DFT results

GGA-PBEsol run on TiSnS4, film, in (110) orientation,, about 8 Å thick (on the ordered crystal's own axes), with Te for the outermost S finished: ionization energy = 5.58 eV
GGA-PBE run on beta-Ga2O3, (100) facet, 11.9 Å film finished: ionization energy = 7.13 eV
GGA-PBE run on monoclinic HfO2 in P21/c, (001) surface, 7.9 Å film finished: ionization energy = 7.16 eV
r²SCAN+D3(BJ) run on monoclinic ordered W0.5Mo0.5S1.25Se0.75 in Cm, two-dimensional structure, 1 layer (remark: doubtful) finished: ionization energy = 5.52 eV
GGA-PBEsol run on B3 TiC, (110) facet, 10.0 Å film finished: ionization energy = 3.64 eV
GGA-PBE run on B3 AlP, (110) facet, 17.4 Å film finished: ionization energy = 5.71 eV
HSE06@PBE run on ordered AsSbSe0.5Te2.5, two-dimensional structure (remark: doubtful) finished: ionization energy = 4.81 eV
HSE06 hybrid DFT run on ZrTiO4, (100) film, about 8 Å thick, with Se for the outermost O finished: ionization energy = 7.79 eV
GGA-PBE run on trigonal MgZn2O3 in P3m1, (11-20) facet, 9.7 Å film finished: ionization energy = 5.61 eV
GGA-PBEsol run on tetragonal Ba2S3 in I41md, (110) facet, 6.5 Å film finished: ionization energy = 4.02 eV
PBE+D4 run on rhombohedral ordered Mg0.5Cd0.5Te in R3m, (11-20) facet, 9.2 Å film finished: ionization energy = 5.55 eV
r2SCAN meta-GGA run on monoclinic GaAlO3, (100) facet, 6.0 Å film finished: ionization energy = 7.49 eV